Calculated properties

hexagonal NbV3Au3 [P6mm, no. 183] / PBEsol (remark: not the ground state; doubtful) / density of states within about 0.4 eV of the Fermi energy 1.268 states/eV per atom / ω_max(Γ) of the simulation cell 284.8 cm^-1
cubic Cr2Ru [Fd-3m, no. 227] / HSE06 / density of states within about 0.4 eV of the Fermi energy 0.593 states/eV per atom
Ti3Nb2AlRu6 [C2/m] / r2SCAN / density of states within about 0.4 eV of the Fermi energy 0.417 states/eV per atom / ω_max(Γ) of the simulation cell 328.4 cm^-1 / ΔE_mix vs. P4/mmm TiNbRu2 and P4/mmm TiAlRu2 -70.69 meV atom⁻¹
TiMoSi4C6 [Pmm2] / PBEsol / density of states within about 0.4 eV of the Fermi energy 0.234 states/eV per atom
trigonal Sn4Ge7Si [P3m1, no. 156] / MS2 / density of states within about 0.4 eV of the Fermi energy 0.152 states/eV per atom
cubic CuPt3Cd8 [Pm-3m, no. 221] / HSE06 / density of states within about 0.4 eV of the Fermi energy 0.332 states/eV per atom / ω_max(Γ) of the simulation cell 151.7 cm^-1 / ΔE_mix vs. Fm-3m PtCd2 and Fm-3m CuCd2 4.937 meV atom⁻¹
trigonal Mg3Cu3S4Te2 [P3m1, no. 156], under 2 GPa pressure / LDA / density of states within about 0.4 eV of the Fermi energy 0.555 states/eV per atom
orthorhombic Ni2Ta4S7O5 [Amm2, no. 38] / r2SCAN+rVV10 / density of states within about 0.4 eV of the Fermi energy 0.212 states/eV per atom / largest local spin magnetic moment μ_spin 0.801 μ_B
Mg2CuAgAl2 [C2/m] / WC / density of states within about 0.4 eV of the Fermi energy 0.270 states/eV per atom
Hf2ZrTi3Nb3Pd3 [Cmm2] / r2SCAN+rVV10 / density of states within about 0.4 eV of the Fermi energy 0.909 states/eV per atom / ΔE_mix vs. P4mm HfTiNbPd and P4mm ZrTiNbPd 0.440 meV atom⁻¹
tetragonal ordered HfTaSe0.75S0.25 [I4mm, no. 107] / rev-vdW-DF2 / density of states within about 0.4 eV of the Fermi energy 0.537 states/eV per atom
pyrite-type iridium oxide / r2SCAN / density of states within about 0.4 eV of the Fermi energy 0.621 states/eV per atom / shear modulus (VRH average) 153.2 GPa / E_Hill 397.3 GPa / elastic constant C11 498.2 GPa / elastic constant C12 239.0 GPa / elastic constant C44 171.4 GPa
PdCd [Pmma] / HSE06 / density of states within about 0.4 eV of the Fermi energy 0.259 states/eV per atom
Ti3VRh2Pt2 [Fmmm] / r2SCAN (remark: not the ground state; doubtful) / density of states within about 0.4 eV of the Fermi energy 1.050 states/eV per atom / ω_max(Γ) of the simulation cell 307.9 cm^-1 / ΔE_mix vs. P4/mmm V2RhPt and P4/mmm Ti2RhPt 20.08 meV atom⁻¹
Al3N2As [Cm] / r2SCAN / density of states within about 0.4 eV of the Fermi energy 0.066 states/eV per atom
trigonal ordered TiMoSe2.5Te1.5 [P3m1, no. 156], (0001) plane strained biaxially by +3% / rVV10 / density of states within about 0.4 eV of the Fermi energy 0.426 states/eV per atom / total energy per atom referenced to zero strain 16.58 meV atom⁻¹ / average of the two in-plane principal stresses (tension taken as positive) 3.728 GPa
Hf3NbPd8 [C2/m], on the lattice of NbV3Pd8 / r2SCAN / density of states within about 0.4 eV of the Fermi energy 0.515 states/eV per atom
tetragonal La6InAgZn4 [I4/mmm, no. 139], +2.4% [001] uniaxial strain / r2SCAN+SOC / density of states within about 0.4 eV of the Fermi energy 0.922 states/eV per atom / total energy per atom referenced to zero strain 1.718 meV atom⁻¹ / σ (uniaxial, tension positive) 0.814 GPa
Ba2SrMgO [P4/mmm] / r2SCAN / density of states within about 0.4 eV of the Fermi energy 0.748 states/eV per atom / ω_max(Γ) of the simulation cell 211.2 cm^-1
FeIr2 [P-3m1] / HISS / density of states within about 0.4 eV of the Fermi energy 0.494 states/eV per atom / spin polarisation near the Fermi level 12.23 % / largest local spin magnetic moment μ_spin 3.596 μ_B
BaPtAs [P-6m2] / PBEsol / density of states within about 0.4 eV of the Fermi energy 0.654 states/eV per atom / ω_max(Γ) of the simulation cell 214.3 cm^-1
Pt5Se6Te4 [P3m1] / HSE06+D3(BJ) / density of states within about 0.4 eV of the Fermi energy 0.239 states/eV per atom
trigonal Ba2Ni2Pt [P-3m1, no. 164] / HSE06 / density of states within about 0.4 eV of the Fermi energy 0.592 states/eV per atom / ω_max(Γ) of the simulation cell 192.4 cm^-1 / ΔE_mix vs. P-3m1 Ba2Ni3 and P-3m1 Ba2Pt3 -81.03 meV atom⁻¹
GeSi [P4/nmm], on the lattice of PdSi / r2SCAN / density of states within about 0.4 eV of the Fermi energy 0.341 states/eV per atom
orthorhombic ReOs [Pmma, no. 51] / PBEsol / density of states within about 0.4 eV of the Fermi energy 0.658 states/eV per atom / shear modulus (VRH average) 253.4 GPa / E_Hill 634.4 GPa / ω_max(Γ) of the simulation cell 201.3 cm^-1 / mixing energy relative to Re and Os in the P63/mmc structure -96.69 meV atom⁻¹ / VRH Poisson's ratio 0.252
orthorhombic Cu9Sn2Rh [Immm, no. 71] / optB86b-vdW / density of states within about 0.4 eV of the Fermi energy 0.432 states/eV per atom
W4Nb7Mo [I4/mmm] / LDA / density of states within about 0.4 eV of the Fermi energy 0.799 states/eV per atom
tetragonal CoAl5 [I4/mcm, no. 140] / HSE06 / density of states within about 0.4 eV of the Fermi energy 0.234 states/eV per atom
Nb6CN5 [R32] / HSE06 / density of states within about 0.4 eV of the Fermi energy 0.278 states/eV per atom
Pt4Ag [C2/m] / LDA / density of states within about 0.4 eV of the Fermi energy 1.192 states/eV per atom
orthorhombic ordered BaZn2Al0.5Ga0.5Sn [Amm2, no. 38] / HSE06 / density of states within about 0.4 eV of the Fermi energy 0.285 states/eV per atom / shear modulus (VRH average) 31.54 GPa / E_Hill 77.66 GPa / ω_max(Γ) of the simulation cell 261.8 cm^-1 / VRH Poisson's ratio 0.231 / aggregate compressional wave velocity VP 3.893 km/s
trigonal ordered TiS1.25Te0.75 [P3m1, no. 156], -1.2% [11-20] uniaxial strain / LDA / density of states within about 0.4 eV of the Fermi energy 0.524 states/eV per atom / total energy per atom referenced to zero strain 0.686 meV atom⁻¹ / σ (uniaxial, tension positive) -0.850 GPa